First-principles data

With PBEsol, we obtain for ordered Hf₀.₂₅Zr₀.₇₅O₂ (space group Cmmm) a lattice constant a of 7.149 Å, a lattice constant b of 10.11 Å, a lattice constant c of 3.575 Å, a density of 7.457 g/cm³, a mean distance to the nearest neighbour of 2.182 Å and a shortest distance from Zr to its first shell of neighbours of 2.187 Å.
Calculations on TaWTe8 (space group P422) with PET-OMat-S (machine-learned potential) yield a volume of 29.9 Å³/atom.
With LDA, we obtain for rock-salt VC (space group Fm-3m) a density of states within about 0.2 eV of the Fermi level of 0.535 states/eV per atom, a mean Fermi velocity of 4.853 10⁵ m/s, a shear modulus (Hill average) of 234.8 GPa, a Young's modulus (Hill average) of 574.6 GPa, an elastic constant C11 of 741.5 GPa and an elastic constant C12 of 148.5 GPa. As measured, it has a shear modulus of 157 GPa (298 K) and a Young's modulus of 421.69 GPa (293 K).
With HSE06, we obtain for Hf₂Si₂SeS (space group P4mm) a calculated band gap of 0.00 eV.